| Formula | Case | Functional | net Bader charge of the molybdenum atom in the ground state [e] | Mo Bader charge (core-hole state, incl. hole charge) [e] |
|---|---|---|---|---|
| Mo(110), with half a layer of O in threefold hollows (2×1) | surface Mo atom (bonded to 2 O and 10 Mo, and to O of the adsorbate; 1.1 Å below the adsorbate-free surface's top heavy atom) beside intact adsorbed benzaldehyde, coverage 0.89 per nm² | r²SCAN on r²SCAN+rVV10 geometries | 0.83 | 0.36 |